Computed values

NaHf8Cu4Si8As4Te2Se2Cl (space group P4/nmm, no. 129) | r2SCAN+rVV10 | crystal density: 8.31 g/cm3 | energy relative to competing phases: 13 meV per atom | cohesive energy: 5.30 eV atom⁻¹ | total density of states (TDOS) at E_F: 0.15 per eV per atom
Zr9Sn2C6Sb2 (space group P2/m, no. 10) | DFT (r2SCAN) | crystal density: 7.11 g/cm3 | energy relative to competing phases: 40 meV per atom | cohesive energy: 6.58 eV atom⁻¹ | total density of states (TDOS) at E_F: 0.31 per eV per atom